First-principles data

Q: What does rVV10 give for C9H8BrNO in P-1, No. 2 (at 4 GPa)?
A: The theoretical E_g is 2.55 eV.

Task: estimate the HSE06 result for Hf4MnPd3 in P4/mmm.
Answer: theoretical E_g 0.00 eV

Q: What does PBEsol give for Co5 Ge3 in Cmmm, No. 65 (+1.2% (010) biaxial strain)?
A: The theoretical E_g is 0.00 eV.

Task: estimate the PBEsol result for Pt2CoPdNi4Si4 in Amm2 (-0.5% biaxial strain in the (001) plane).
Answer: theoretical E_g 0.00 eV

Q: What does HSE06+D3(BJ) give for AlS in P63/mmc?
A: The theoretical E_g is 2.12 eV.

Task: estimate the r2SCAN result for Al1 Fe5 Ni6 in Immm, No. 71 (uniaxial [001] strain of +1.5%).
Answer: theoretical E_g 0.00 eV

Task: estimate the TPSS result for Au2 Pd1 in C2/m, No. 12.
Answer: theoretical E_g 0.00 eV

Q: What does MS1 give for C12H10Cl2ZnN2O4 in P-1, No. 2 (uniaxial [100] strain of +3%, laterally clamped)?
A: The theoretical E_g is 2.92 eV.

Q: What does HSE06 give for Co2 Pd1 Sn4 in C2/m, No. 12 ((100) plane strained biaxially by +1.6%, remaining dimensions unchanged)?
A: The theoretical E_g is 0.00 eV.

When unstrained As2 Se1 Te2 (amorphous) is measured, the optical gap is 1.2 eV (absorption gap extrapolated to 0 K).
Q: What does HSE06 give for As2 Se1 Te2 in R-3m, No. 166 (keeping the Sc2SeTe2 lattice)?
A: The theoretical E_g is 0.75 eV.

Q: What does r2SCAN give for As4 Sn3 in P-43m, No. 215?
A: The theoretical E_g is 0.76 eV.

Q: What does SG4 give for Hg1 Ir7 in Fm-3m, No. 225 (keeping the Ir7In lattice)?
A: The theoretical E_g is 0.00 eV.

Experiment gives Ce1 Ni1 (Cmcm) a band gap of 0 eV (a metal, no gap).
Task: estimate the HSE06 result for Ce1 Ni1 in Pm-3m, No. 221.
Answer: theoretical E_g 0.00 eV

Task: estimate the LAK result for Ca1 O3 Se1 in P2_1/c, No. 14 (-1.5% (010) biaxial strain).
Answer: theoretical E_g 4.91 eV

Q: What does r2SCANh give for Ge1 Li1 Nb1 Ru1 in F-43m, No. 216 (keeping the LiNbRuSi lattice)?
A: The theoretical E_g is 1.03 eV.

Q: What does TM give for Fe1 Pd6 Ru1 in P4/mmm, No. 123?
A: The theoretical E_g is 0.00 eV.

Task: estimate the HISS result for Nb2 Re2 S7 Te1 in Pm, No. 6.
Answer: theoretical E_g 1.14 eV

Q: What does PBEsol give for Fe2 Nb1 in Fd-3m, No. 227 (NM calculation)?
A: The theoretical E_g is 0.00 eV.

Task: estimate the r2SCAN result for Al4CO4 in Cmc21.
Answer: theoretical E_g 4.36 eV

Task: estimate the HSE06 result for Br1 Cl5 Cs2 Ni1 in I4mm, No. 107 (+2.4% (001) biaxial strain).
Answer: theoretical E_g 1.74 eV

Task: estimate the r2SCAN result for Y2PdCu3Ga4 in P-4m2.
Answer: theoretical E_g 0.00 eV

Q: What does r2SCAN give for Cd4 S3 Se6 Te1 Zn6 in Pm, No. 6?
A: The theoretical E_g is 1.32 eV.

Measurements on unstrained ZrSi (B27, Pnma) find a band gap of 0 eV (metallic, no gap).
Task: estimate the HSE06 result for β-ZrSi (uniaxial [100] strain of +1.5%).
Answer: theoretical E_g 0.00 eV

Task: estimate the HSE06 result for Ba2 O1 S3 Ti1 in Immm, No. 71 (keeping the Ba2HfOS3 lattice).
Answer: theoretical E_g 1.79 eV

Q: What does WC give for Cr4 Mo1 Ta1 Ti2 in Pmmm, No. 47?
A: The theoretical E_g is 0.00 eV.

Task: estimate the HSE12s result for C8H6N2S6 in P2_1/c, No. 14 (at 2 GPa).
Answer: theoretical E_g 0.93 eV

Q: What does HSE06 give for Au1 La4 Pt3 in Pmm2, No. 25?
A: The theoretical E_g is 0.00 eV.

Q: What does HSE06 give for C1 Hf2 Mn2 Si2 in I4/mmm, No. 139 (spin-polarized, FM)?
A: The theoretical E_g is 0.00 eV.

Q: What does PBEsol+DMFT give for Co1 Mn4 Ni4 Pt1 in P4/m, No. 83 (+1% (001) biaxial strain) (remark: not the ground state)?
A: The theoretical E_g is 0.00 eV.

Task: estimate the HSE06 result for Ba3 O9 Ti2 Zr1 in Amm2, No. 38 (+1% (001) biaxial strain).
Answer: theoretical E_g 3.49 eV

Task: estimate the PBEsol result for HP2-SiS2.
Answer: theoretical E_g 2.56 eV

Task: estimate the r2SCAN result for Au1 Cu1 Ru4 Sc6 in I4/mmm, No. 139 (under +1.5% shear between [100] and [001]).
Answer: theoretical E_g 0.00 eV